Simulation summary

Crystal & System & Functional & Remark & ΔG$_{RC}$ relative to isolated reactants (T = 25 °C) [kJ/mol] & Gibbs energy of the transition state relative to the separated reactants (Ge-O forms, Sn-O forms, Ge-Sn breaks, O-O breaks and H transfer, 25 °C) [kJ/mol] & ΔG$_{PC}$ relative to isolated reactants (T = 25 °C) [kJ/mol] \\
\hline
GeH$_{3}$-SnH$_{3}$ + HO$_{2}$⁻ reaction in aqueous solution (Ge–Sn bond oxidation, GeSn cluster model) & oxidation by a one-step mechanism, 1 mol dm⁻³ etchant, 3 explicit water molecules added & r2SCAN-D4/SMD//B3LYP-D4 & this method missed its lab check & 20.0 & 65.6 & -321.2 \\